reaction Mo(CH2CHCH2)Cp(CO)2* → Mo(cyclo[CCHCHCHCH])(CH2CHCH2)(CO)2* + H* on Mo(110) precovered with 1.1 (Cp) per nm², 1.75 nm² surface supercell | harmonic transition-state theory on optB88-vdW//rev-vdW-DF2 (remark: the same calculation in rev-vdW-DF2 missed its lab check on clean surfaces' barriers; may be too fast, as any rise to the separated fragments isn't counted) | log10 of the unblocked reaction probability per gas-surface encounter at 300 °C (no blocking by the layer) 0.0
reaction Ru(cymene)(tmm)* → Ru(cymene)* + tmm* on Ru(0001) precovered with 10.1 H per nm², 1.59 nm² cell, cymene: p-cymene, tmm: trimethylenemethane | harmonic transition-state theory on optB88-vdW//rev-vdW-DF2 (remark: the same calculation in rev-vdW-DF2 missed its lab check on clean surfaces' barriers; the search may have missed a lower arrangement of the layer; the path may rise further; any barrier to entering the layer is left out; only an estimate, as no saddle converged; may be too fast, as any rise to the separated fragments isn't counted) | log10 of the unblocked reaction probability per gas-surface encounter at 300 °C (no blocking by the layer) 0.0